- ordered Mg0.25Zn0.75O (P3m1), -1% [0001] uniaxial strain: rigid-ion Morse (force field) cell volume per atom 12 Å³/atom